Formula	Case	Functional	Remark	Minimum harmonic wavenumber among the band's modes [cm^-1]	ω_harm (highest mode of the band) [cm^-1]
amorphous SiO2 surface carrying 4.1 × 10¹⁴ OH/cm²	band of the bend of CH bonded to two C and Hf (mixed with the C-C stretch of CH bonded to two C and Hf; the 2nd highest in wavenumber of 5 such; 2 modes per cell) at the reacting site before the step O-H* + O-Hf(C5H5)(NMe2)2* → (O)2Hf(C5H5)(NMe2)* + HNMe2 (earlier: HfCp(NMe2)3 binds at O-H and loses NMe2 as HNMe2), lateral cell size 1.5 nm²	r²SCAN+rVV10	such values missed their lab check in r2SCAN+rVV10; one small patch, and a learned potential made the glass	1084	1088